First-principles data

Formula, Space group, Case, Method, Remark, Result
ZrW2MoSi4, "C2/m, monoclinic", -, MACE-MPA-0 (machine-learned potential), doubtful: it relaxed to a cell whose proportions differ from the given one's by over 8%, average volume per atom 16 Å³ per atom
verbeekite (PdSe2), -, -, optPBE-vdW, -, aggregate shear-wave velocity V_S 1.945 km s⁻¹; elastic Debye temperature θ_D 232.1 K
K2PbCd2Te4, C2/m, -2% uniaxial strain along [100], GGA-PBEsol, -, calculated bandgap energy 1.0 eV
CoNi2Ga, "P4/mmm, tetragonal", -, AM05, -, magnetic moment 0.5 μB per atom
Au4Ge, I4/m, -, HISS+SOC, -, average volume per atom 17 Å³ per atom
Ru4IrCoSi2, P-4m2, -, r²SCAN, -, magnetic moment 0.6 μB per atom
PdGeS, Pca21, -0.75% biaxial strain in the (010) plane, GGA-PBEsol, -, median photon energy of the optical transitions 2.283 eV; strain energy 1.758 meV atom⁻¹; average of the two in-plane principal stresses (tension taken as positive) -2.138 GPa
PuRh2Si2, I4/mmm, "+3% biaxial strain in the (100) plane, other dimensions held", TASK, not the ground state, magnetic moment 1.2 μB per atom